Simulation summary

Compound; Space group; Case; Functional; Remark; ⁶³Cu anisotropic hyperfine constant b (A∥ = a + 2b) [MHz]
α-quartz silicon(IV) oxide; No. 154; copper–zirconium defect pair (Cu_{i}–Zr_{Si}), charge +2, spin 1/2, about C1 symmetry, nucleus: Cu with 4 O at 1.88 to 2.28 Å, part of the defect and with the most spin; r2SCAN on HSE06 geometries; "transition-metal guests' couplings missed their lab check; the orbital term is left out, and may be large"; 241